First-principles data

Within DFT (r2SCAN), the (11-2) Ca5P8 surface (C2/m) is found to have an E_surf of 0.81 J/m2.
the (20-1) niobium trisulfide-HP surface was studied in r2SCAN+rVV10, where its E_surf equals 0.32 J/m2.
Within r2SCAN+rVV10, the (021) Cu2CdSnTe3S surface (Cm) (remark: may be polar) is found to have an E_surf of 0.48 J/m2.
The (11-1) face of Cr2P4O13 (chromium(III) tetraphosphate) (P2_1/c) was studied in r2SCAN+U, where its E_surf equals 0.83 J/m2.